Calculated properties

With RPBE//rev-vdW-DF2, we obtain for the reaction cyclo[CH2CH2CH2CH2CH2CH2CHCH]* → cyclo[CH2CH2CH2CHCH2CH2CHCH]* + H* on Rh(111) (remark: not checked against measurements) an energy of reaction with all species adsorbed separately of 1.04 eV.
Calculations on the reaction Mo(cht)(CO)2* + H2 → MoH(CO)2(cht·H)* on amorphous Si3N4 with 4.3 NH2 and 4.3 NH per nm², carrying the product of Mo(cht)(CO)3 → Mo(cht)(CO)2* + CO (1.16 nm² cell) with HSE06-D3(BJ)//r²SCAN+rVV10 (remark: not checked against measurements; its edge-sharing tetrahedra may be unusually reactive; one patch of a glass that a learned potential made; the slab has a lower form) yield an E(adsorbed products) − E(separated reactants) of 0.19 eV.
With optB88-vdW//r²SCAN+rVV10, we obtain for the reaction O-H* + HfCpCl3 → O-HfCl3* + CpH (HfCpCl3 = trichloro(cyclopentadienyl)hafnium) on amorphous TiO2 surface with an OH density of 4.1 nm⁻² (slab cell with a surface area of 1.46 nm²) (remark: not checked against measurements; one patch of a glass that a learned potential made) an E(adsorbed products) − E(separated reactants) of -1.22 eV, a reaction energy to the fully separated products, referenced to the separated reactants of -0.61 eV and an energy of desorption of the volatile product of 0.60 eV.
With RPBE//rev-vdW-DF2, we obtain for CH3CHOH* → CH3CHO* + H* on Co(0001) (remark: not checked against measurements) an energy of reaction with all species adsorbed separately of -0.55 eV.
Calculations on the reaction Ta((CH3)3CN)(N(CH3)2)2* → Ta((CH3)3CN)(N(CH3)2)* + N(CH3)2* on Si-terminated TaSi2(10-12) with RPBE//rev-vdW-DF2 (remark: this method puts whole depositions too far uphill) yield an energy of reaction with all species adsorbed separately of -0.78 eV.
Calculations on the reaction Ru(tmm)(CO)3 → Ru(tmm)(CO)2* + CO (Ru(tmm)(CO)3 = tricarbonyl(trimethylenemethane)ruthenium) at a full inhibitor layer of trimethoxy(propyl)silane (bound by Si(nPr)(OMe)3 + H* → SiC5H13O2* + CH4O; 1.8 per nm²) on TiN(111), with a full layer of O in the places of the next N, and H on one O in three (1.62 nm² cell) with rev-vdW-DF2//r²SCAN+rVV10 (remark: not checked against measurements; the separated products may be too high) yield a reaction energy to the fully separated products, referenced to the separated reactants of 1.75 eV.
With RPBE//rev-vdW-DF2, we obtain for Al(CH3)2* + MoO2Br2* → Al(CH3)2Br* + MoO2Br* on Mo(321) (remark: this method puts whole depositions too far uphill) an energy of reaction with all species adsorbed separately of 0.27 eV.
With PBE0-D3(BJ) on r²SCAN+rVV10 geometries, we obtain for the reaction Si-C + HF → Si-F + H-C of one molecule with one Si-C bond in a-SiBCN containing 8 at.% H (Si28B24N54C8H10 cell) (single site chosen for a low-energy transition state: bond length 1.98 Å, Si under attack with 3 N and 1 C neighbors, departing C with 1 B and 3 Si neighbors and angles to the bond of 97°, 102° and 136°) (remark: the same calculation in r2SCAN+rVV10 missed its lab check on reaction energies; the glass is a bond-switching model; other bonds change too; this glass's gap and easiest reactions may be those of defects; the molecule splits at another bond first) a ΔE_rxn (vs. free molecule + empty glass, negative = favourable) of 1.20 eV.
With rev-vdW-DF2, we obtain for the elementary step CH3C* → CH3* + C* on Mo3Si(110) with Si termination (remark: not checked against measurements) an energy of reaction with all species adsorbed separately of 0.78 eV.
Calculations on the reaction CNH2* → CNH* + H* on Si-terminated tetragonal WSi2(112) with RPBE//rev-vdW-DF2 (remark: not checked against measurements; the surface itself rearranges) yield an energy of reaction with all species adsorbed separately of -0.09 eV.
Calculations on splitting of chemisorbed AlH3Br into adsorbed AlH2Br and a hydrogen adatom on Al-terminated Al3Ta(110) with rev-vdW-DF2 (remark: this method puts whole depositions too far uphill) yield an energy of reaction with all species adsorbed separately of 0.14 eV.
With RPBE//r²SCAN+rVV10, we obtain for the reaction C (second layer) + Si (top layer) → C (top layer) + Si (second layer) (direct exchange between the top two layers; the two bonded atoms swap places directly, with no adatom or vacancy to help) on Cl-covered Si(001)-2×1, strained by −1.5% in its plane (2.29 nm² cell) (remark: not checked against measurements) an energy of reaction of 1.30 eV.
With rev-vdW-DF2, we obtain for the reaction Ni(iPr-dad)* → Ni* + iPr-dad* on Ni/Si-terminated NiSi(111) (iPr-dad: 1,4-diisopropyl-1,4-diazabutadiene) (remark: this method puts whole depositions too far uphill; the surface itself rearranges) an energy of reaction with all species adsorbed separately of -0.52 eV.
Calculations on Al(CH3)2Cl dissociation into Al(CH3)Cl and CH3 on the Al-terminated (110) surface of γ-TiAl with r²SCAN+rVV10//rev-vdW-DF2 (remark: this method puts whole depositions too far uphill; the slab's lower magnetic state isn't used) yield an energy of reaction with all species adsorbed separately of 0.09 eV.
Calculations on bond cleavage in adsorbed CH3CH2CH2CH3 yielding CH3CH2CH2CH2* + H* on the Mo/Si termination of tetragonal MoSi2(110) with optB88-vdW//rev-vdW-DF2 (remark: not checked against measurements) yield an energy of reaction with all species adsorbed separately of 0.26 eV.
Calculations on the loss of Cl from Al(N(CH3)2)3Cl* to form Al(N(CH3)2)3* + Cl* on the Al3Sc(111) facet with a mixed aluminum–scandium top layer with r²SCAN+rVV10//rev-vdW-DF2 (remark: this method puts whole depositions too far uphill) yield an energy of reaction with all species adsorbed separately of 0.02 eV.
With RPBE//rev-vdW-DF2, we obtain for AlFI* → AlF* + I* on Al/Ir-terminated IrAl(110) (remark: this method puts whole depositions too far uphill) an energy of reaction with all species adsorbed separately of -0.45 eV.
Calculations on the reaction GeCl4 → GeCl3* + Cl* (opening one of the surface's Si-Si bonds) on silicon (100) surface, 2×1 dimer reconstruction, with one chlorine atom on each dimer atom (slab cell with a surface area of 1.18 nm²) with optB88-vdW//r²SCAN+rVV10 (remark: not checked against measurements) yield an E(adsorbed products) − E(separated reactants) of 0.98 eV.
Calculations on CHCHCHCHC* → CCHCHCHC* + H* on Ru(10-15) with optB88-vdW//rev-vdW-DF2 (remark: not checked against measurements) yield an energy of reaction with all species adsorbed separately of -0.76 eV.
With optB88-vdW//rev-vdW-DF2, we obtain for AlH(CH2CHCH2)* → Al(CH2CHCH2)* + H* on Al/Co-terminated CoAl(110) (remark: this method puts whole depositions too far uphill) an energy of reaction with all species adsorbed separately of -0.49 eV.
With r²SCAN+rVV10, we obtain for the reaction Ru(tmm)(CO)3 → Ru(tmm)(CO)2* + CO (Ru(tmm)(CO)3 = tricarbonyl(trimethylenemethane)ruthenium) at a full inhibitor layer of butanethiol (bound by BuSH + OH* → C4H9S* + H2O; 3.0 per nm²) on hydroxylated m-ZrO2(-111) surface (4.5 bridging OH/nm²) (slab cell with a surface area of 1.33 nm²) (remark: not checked against measurements) an E(adsorbed products) − E(separated reactants) of 1.02 eV.
With optB88-vdW//rev-vdW-DF2, we obtain for the reaction Mo((CH3)3CNH)((CH3)3CN)(NH2)* → Mo((CH3)3CNH)((CH3)3CN)(NH)* + H* on Mo/N-terminated β-Mo2N(001) (remark: this method puts whole depositions too far uphill; the program warned about an electronic state) an energy of reaction with all species adsorbed separately of -0.07 eV.
Calculations on the reaction H2O* + I* → HI* + OH* on Co/Si-terminated CoSi(100) with rev-vdW-DF2 (remark: not checked against measurements) yield an energy of reaction with all species adsorbed separately of 0.64 eV.
Calculations on the reaction Ti(N(CH3)2)(Cp)* → Ti(Cp)* + N(CH3)2* on Al-terminated Al3Ti(110) with optB88-vdW//rev-vdW-DF2 (remark: this method puts whole depositions too far uphill) yield an energy of reaction with all species adsorbed separately of -0.03 eV.